* Mo2PtPd6 (space group C2/m, no. 12), (100) surface, 11.0 Å thick: DFT (r2SCAN) density of electronic states g(E) within roughly 0.2 eV on either side of the Fermi level 0.821 states/eV per atom
* BeCd3S4 (space group I-42m, no. 121): hybrid DFT (HSE06) mean atomic volume 22 Å^3/atom
* Fe2O3, thin (100)-oriented layer, about 10 Å thick, with cobalt in place of the outermost iron: hybrid DFT (HSE06) total magnetic moment per atom 0.5 μB/atom
* MnCoAlB2 (space group Amm2): DFT (PBEsol) mean atomic volume 9 Å^3/atom